Computed values

| crystal | symmetry | case | functional | remark | result |
|---|---|---|---|---|---|
| PtPdGeSi | Pm | - | DFT-PBEsol | - | near-Fermi-level density of states (DOS, window half-width ≈ 0.4 eV) 0.272 states/eV per atom |
| Y₂ScAlO₆ | R3 | neutral O-site vacancy (V_O) (next to 1 Al, 1 Sc and 2 Y), 40-atom cell, from the pure elements | DFT (r2SCAN) | - | formation enthalpy 7.04 eV |
| HfTiN₂ | P4/mmm | (110) surface plane, 6.6 Å film | rev-vdW-DF2 | - | workfunction 2.71 eV |
| Al3As2Bi | I-4m2 | (100) surface, 10.4 Å film | DFT-PBE | doubtful: the gap is so narrow that the bands may be crossed or inverted | calculated energy band gap 0.10 eV |
| β-FeB | Pnma | (001) surface, 4.0 Å film | DFT (LDA) | doubtful: it includes the strain energy of another functional's geometry | surface formation energy 3.41 J/m² |
| Sc₂YAlSi₄O₁₄ | C2 | - | DFT-PBEsol | - | me* 5.04 m0 |
| wurtzite ZnO | - | (10-10) surface plane, 11.4 Å film | Tersoff (force field) | - | surface formation energy 0.59 J/m² |
| In₂AlSb₃ | P3m1 | - | PBE0@PBE | - | calculated Eg^dir 1.604 eV |